DFT results

compound, symmetry, system, method, calculated widest gap in the density of states around E_F [eV], calculated energy separation between the highest filled and lowest empty states [eV]
Br4I2PdRb2, I4/mmm, "Cl dopant on a Br site (Cl_Br), 1 out of 16", HSE06, 1.302, 1.302
Li5CuO4, C2/m, "Ag substituting for Cu, 1 in 7", HSE06, 2.765, 2.765